Simulation summary

- FeCoGa2 (P21): SevenNet-l3i5 (machine-learned potential) cell volume per atom 13.0 Å3/atom
- Bi2Se (I41/amd), [001] axis strained uniaxially by +1.5%: GFN1-xTB (tight binding) cell volume per atom 30.3 Å3/atom
- Co2Pd (Immm), +3% biaxial strain parallel to (001): MEAM (force field) cell volume per atom 12.9 Å3/atom
- PtCuOSe (R3m), -0.5% biaxial strain parallel to (10-10): PBEsol cell volume per atom 14.0 Å3/atom
- NaBi2 (Fd-3m): PET-OMat-S (machine-learned potential) cell volume per atom 34.7 Å3/atom
- Zr2Br5Cl3 (P1), +2.4% biaxial strain parallel to (010): PBE+D3(BJ) cell volume per atom 32.0 Å3/atom
- NaBiZr2O6 (P4/mmm): SevenNet-l3i5 (machine-learned potential) cell volume per atom 14.3 Å3/atom
- Mg2TiSiO6 (R3): rigid-ion Morse (force field) cell volume per atom 9.6 Å3/atom
- Cd2PI (R3m), -0.75% biaxial strain parallel to (0001): PET-OMat-S+D3(BJ) (machine-learned potential) cell volume per atom 30.9 Å3/atom
- Li3Cu3NAs (Pmmm): PET-OMAD-S (machine-learned potential) cell volume per atom 19.6 Å3/atom
- LiBaAs (P-6m2), -2.4% biaxial strain parallel to (0001): SevenNet-l3i5 (machine-learned potential) cell volume per atom 26.7 Å3/atom
- InScN2 (P4/mmm): SCAN cell volume per atom 12.0 Å3/atom